Computed values

Crystal & Space group & Theory & Volume [Å3/atom] \\
\hline
triclinic Bi$_{4}$NiScZn$_{3}$ & P1 & r²SCAN+rVV10 & 23.4 \\
triclinic C$_{3}$F$_{18}$LiP & P$\bar{1}$ & r²SCAN+rVV10 & 14.1 \\